Simulation summary

TiMnPtAl (F-43m), (110) surface, 4.2 Å film | PBEsol+SOC (remark: doubtful) | magnetic moment 0.50 μB/atom